LAK on r2SCAN geometries predicts that 3C-SiC (F-43m) with Al on 3.12% of the C sites (1.5×10²¹ cm⁻³) (periodic array of neutral dopants, at the undoped r2SCAN lattice, no spin-orbit coupling) (remark: not checked against measurements; the valence band edge is ill-defined) has a computed mean energy of the second-lowest minority-spin impurity band in the gap (above the valence band edge) of 1.39 eV, a computed bottom of the second-lowest minority-spin impurity band in the gap (above the valence band edge) of 1.29 eV, a computed top of the second-lowest minority-spin impurity band in the gap (above the valence band edge) of 1.56 eV, a filling of the second-lowest minority-spin impurity band in the gap of 52 %, a share on Al of the second-lowest minority-spin impurity band in the gap of 20 % and a neighbor-atom character around Al of the second-lowest in-gap impurity band in the minority-spin channel of 31 %.
r2SCAN meta-GGA predicts that 4H-SiC (P63mc) with a substitutional In concentration of 1.3×10²¹/cm³ (2.78% of C lattice sites) (periodic array of neutral dopants, site beside 4 Si (hexagonal), at the undoped r2SCAN lattice, site symmetry 3m, no spin-orbit coupling) (remark: not checked against measurements; another form is close in energy, and other methods may prefer it) has a computed mean energy of the second-lowest minority-spin impurity band in the gap (above the valence band edge) of 1.57 eV, a computed bottom of the second-lowest minority-spin impurity band in the gap (above the valence band edge) of 1.28 eV, a computed top of the second-lowest minority-spin impurity band in the gap (above the valence band edge) of 2.31 eV, a filling of the second-lowest minority-spin impurity band in the gap of 81 %, a share on In of the second-lowest minority-spin impurity band in the gap of 32 % and a neighbor-atom character around In of the second-lowest in-gap impurity band in the minority-spin channel of 27 %.
HSE06 on r2SCAN geometries gives 4H-SiC (P63mc) with a substitutional N concentration of 1.3×10²¹/cm³ (2.78% of Si lattice sites) (periodic array of neutral dopants, site beside 4 C (quasi-cubic), at the undoped r2SCAN lattice, site symmetry m, no spin-orbit coupling) (remark: not checked against measurements; another form is close in energy, and other methods may prefer it; the valence band edge is ill-defined) a computed mean energy of the second-lowest minority-spin impurity band in the gap (above the valence band edge) of 2.65 eV, a computed bottom of the second-lowest minority-spin impurity band in the gap (above the valence band edge) of 2.25 eV, a computed top of the second-lowest minority-spin impurity band in the gap (above the valence band edge) of 2.95 eV, a filling of the second-lowest minority-spin impurity band in the gap of 0.0 %, a share on N of the second-lowest minority-spin impurity band in the gap of 25 % and a neighbor-atom character around N of the second-lowest in-gap impurity band in the minority-spin channel of 30 %.